DFT results

According to DFT-r2SCAN, Ca1 O2 (space group Immm, #71) has an electron density of states mass of 1.7 m_e, an effective density of conduction states at 300 K of 5.8e+19 per cm³, a distance to the next conduction band of 3.83 eV, a hole mass of 1.3 m_e, a hole density of states mass of 2.4 m_e and an effective density of valence states at 300 K of 9.2e+19 per cm³.
According to r2SCAN+rVV10, Br6 In1 K3 Na2 (space group C2/m, #12) has an electron density of states mass of 1.1 m_e, an effective density of conduction states at 300 K of 2.7e+19 per cm³, a distance to the next conduction band of 0.56 eV, a hole mass of 4.4 m_e, a hole density of states mass of 6.8 m_e and an effective density of valence states at 300 K of 4.5e+20 per cm³.
At the DFT-r2SCAN level, Ag2 F8 Zn3 (space group C2/m, #12) shows an electron density of states mass of 0.50 m_e, an effective density of conduction states at 300 K of 8.8e+18 per cm³, a distance to the next conduction band of 4.49 eV, a hole mass of 5.6 m_e, a hole density of states mass of 13 m_e and an effective density of valence states at 300 K of 1.2e+21 per cm³.
According to r2SCAN+rVV10, C6H3Li2N3O7 (space group P21, #4) has an electron density of states mass of 5.5 m_e, an effective density of conduction states at 300 K of 3.3e+20 per cm³, a distance to the next conduction band of 0.00 eV, a hole mass of 8.8 m_e, a hole density of states mass of 9.6 m_e and an effective density of valence states at 300 K of 7.5e+20 per cm³.
According to DFT-r2SCAN, O6 Sn2 Ti1 (space group P42/mnm, #136) has an electron density of states mass of 1.2 m_e, an effective density of conduction states at 300 K of 3.2e+19 per cm³, a distance to the next conduction band of 0.86 eV, a hole mass of 1.6 m_e, a hole density of states mass of 1.6 m_e and an effective density of valence states at 300 K of 5.1e+19 per cm³.
According to DFT-r2SCAN, Rb2KZn2F7 (space group I4/mmm) has an electron density of states mass of 0.49 m_e, an effective density of conduction states at 300 K of 8.5e+18 per cm³, a distance to the next conduction band of 1.49 eV, a hole mass of 2.1 m_e, a hole density of states mass of 6.6 m_e and an effective density of valence states at 300 K of 4.3e+20 per cm³.
According to r2SCAN+U, Fe1 Nb1 O4 (space group Pna21, #33) has an electron density of states mass of 7.2 m_e, an effective density of conduction states at 300 K of 4.9e+20 per cm³, a distance to the next conduction band of its spin of 0.00 eV, a hole mass of 1.9 m_e, a hole density of states mass of 2.5 m_e and an effective density of valence states at 300 K of 9.6e+19 per cm³.
According to r2SCAN+rVV10, Cs1 Ge1 Hg1 Se3 (space group C2/m, #12) has an electron density of states mass of 0.90 m_e, an effective density of conduction states at 300 K of 2.1e+19 per cm³, a distance to the next conduction band of 0.53 eV, a hole mass of 1.7 m_e, a hole density of states mass of 2.0 m_e and an effective density of valence states at 300 K of 7.1e+19 per cm³.
According to r2SCAN+rVV10, C9H11NO3S (space group P-1, #2) has an electron density of states mass of 6.7 m_e, an effective density of conduction states at 300 K of 4.4e+20 per cm³, a distance to the next conduction band of 0.03 eV, a hole mass of 9.6 m_e, a hole density of states mass of 8.5 m_e and an effective density of valence states at 300 K of 6.2e+20 per cm³.
At the r2SCAN+U level, Ca4Fe9O17 (space group P1) shows an electron density of states mass of 5.7 m_e, an effective density of conduction states at 300 K of 3.5e+20 per cm³, a distance to the next conduction band of its spin of 0.06 eV, a hole mass of 3.1 m_e, a hole density of states mass of 5.8 m_e and an effective density of valence states at 300 K of 3.5e+20 per cm³.
At the DFT-r2SCAN level, Ba3 Bi2 O6 (space group I4/mmm, #139) shows an electron density of states mass of 2.6 m_e, an effective density of conduction states at 300 K of 1e+20 per cm³, a distance to the next conduction band of 1.05 eV, a hole mass of 0.25 m_e, a hole density of states mass of 0.77 m_e and an effective density of valence states at 300 K of 1.7e+19 per cm³.
At the DFT-r2SCAN level, Ba2 F12 Sr1 Zn3 (space group R-3m, #166) shows an electron density of states mass of 0.51 m_e, an effective density of conduction states at 300 K of 9.2e+18 per cm³, a distance to the next conduction band of 1.47 eV, a hole mass of 2.2 m_e, a hole density of states mass of 4.7 m_e and an effective density of valence states at 300 K of 2.6e+20 per cm³.
According to DFT-r2SCAN, As1 Cu1 O5 Zn1 (space group Pnnm, #58) has an electron density of states mass of 10 m_e, an effective density of conduction states at 300 K of 8.1e+20 per cm³, a distance to the next conduction band of 0.00 eV, a hole mass of 1.8 m_e, a hole density of states mass of 2.6 m_e and an effective density of valence states at 300 K of 1.1e+20 per cm³.
According to DFT-r2SCAN, Ba(SeH)F (space group Amm2) has an electron density of states mass of 0.49 m_e, an effective density of conduction states at 300 K of 8.6e+18 per cm³, a distance to the next conduction band of 1.08 eV, a hole mass of 0.89 m_e, a hole density of states mass of 1.2 m_e and an effective density of valence states at 300 K of 3.4e+19 per cm³.
At the r2SCAN+rVV10 level, C20H15OPS2 (space group P-1, #2) shows an electron density of states mass of 3.4 m_e, an effective density of conduction states at 300 K of 1.6e+20 per cm³, a distance to the next conduction band of 0.28 eV, a hole mass of 6.1 m_e, a hole density of states mass of 8.0 m_e and an effective density of valence states at 300 K of 5.7e+20 per cm³.
At the r2SCAN+U level, 8H-Ba2CrTaO6 shows an electron density of states mass of 4.0 m_e, an effective density of conduction states at 300 K of 2e+20 per cm³, a distance to the next conduction band of its spin of 0.00 eV, a hole mass of 7.8 m_e, a hole density of states mass of 14 m_e and an effective density of valence states at 300 K of 1.4e+21 per cm³.
At the r2SCAN+rVV10 level, PbY2Br2 (space group R-3m) shows an electron density of states mass of 1.6 m_e, an effective density of conduction states at 300 K of 5.1e+19 per cm³, a distance to the next conduction band of 1.36 eV, a hole mass of 0.75 m_e, a hole density of states mass of 1.8 m_e and an effective density of valence states at 300 K of 6.1e+19 per cm³.
According to r2SCAN+U, Ca1 La1 O6 Ti2 (space group Pc, #7) has an electron density of states mass of 0.73 m_e, an effective density of conduction states at 300 K of 1.6e+19 per cm³, a distance to the next conduction band of its spin of 0.12 eV, a distance to the conduction bottom of the other spin of 0.30 eV, a hole mass of 2.7 m_e and a hole density of states mass of 4.2 m_e.
According to r2SCAN+rVV10, K6CaCl8 (space group Fm-3m) has an electron density of states mass of 0.48 m_e, an effective density of conduction states at 300 K of 8.3e+18 per cm³, a distance to the next conduction band of 0.88 eV, a hole mass of 7.5 m_e, a hole density of states mass of 11 m_e and an effective density of valence states at 300 K of 9.6e+20 per cm³.
According to r2SCAN+rVV10, Br2 Cl1 P1 Zn3 (space group Pm, #6) has an electron density of states mass of 0.27 m_e, an effective density of conduction states at 300 K of 3.5e+18 per cm³, a distance to the next conduction band of 0.65 eV, a hole mass of 0.48 m_e, a hole density of states mass of 0.97 m_e and an effective density of valence states at 300 K of 2.4e+19 per cm³.
According to DFT-r2SCAN, O5 Pd1 Sr2 Zn1 (space group Cmc21, #36) has an electron density of states mass of 3.3 m_e, an effective density of conduction states at 300 K of 1.5e+20 per cm³, a distance to the next conduction band of 0.32 eV, a hole mass of 2.4 m_e, a hole density of states mass of 2.7 m_e and an effective density of valence states at 300 K of 1.1e+20 per cm³.
According to r2SCAN+U, BaNi2In8O15 (space group Cmc21) has an electron density of states mass of 0.25 m_e, an effective density of conduction states at 300 K of 3.1e+18 per cm³, a distance to the next conduction band of its spin of 2.07 eV, a hole mass of 17 m_e, a hole density of states mass of 14 m_e and an effective density of valence states at 300 K of 1.3e+21 per cm³.
According to r2SCAN+rVV10, Br4 Cs2 Cu1 I2 (space group I4/mmm, #139) has an electron density of states mass of 1.4 m_e, an effective density of conduction states at 300 K of 4.3e+19 per cm³, a distance to the next conduction band of its spin of 0.00 eV, a distance to the conduction bottom of the other spin of 0.02 eV, a hole mass of 1.1 m_e and a hole density of states mass of 3.2 m_e.
According to r2SCAN+rVV10, Br6 K1 Na2 Tl3 (space group C2/m, #12) has an electron density of states mass of 1.4 m_e, an effective density of conduction states at 300 K of 4.1e+19 per cm³, a distance to the next conduction band of 0.21 eV, a hole mass of 0.99 m_e, a hole density of states mass of 1.1 m_e and an effective density of valence states at 300 K of 3e+19 per cm³.